Calculated properties

transition-state theory on optB88-vdW//r2SCAN+rVV10 gives the reaction O-[C4H12NSi]* + MoCl5 → O-MoCl4* + [C4H12NSi]Cl at a full inhibitor layer of bis(dimethylamino)dimethylsilane (bound by SiMe2(NMe2)2 + H* → SiC4H12N* + C2H7N; 0.7 per nm²) on methylated a-SiO2 representing SiOCH, with surface densities of 2.8 nm⁻² for Si-CH3 and 1.4 nm⁻² for OH (1.45 nm² supercell, gas pressure 10 Pa) (remark: not checked against measurements; one patch of a glass that a learned potential made; the adsorbed precursor is ionized, so this holds only at about one per cell; the slab may have a lower form; with estimated vibrations) a lg(k/s⁻¹) for the reaction starting from the adsorbed state, 400 °C of -8.4.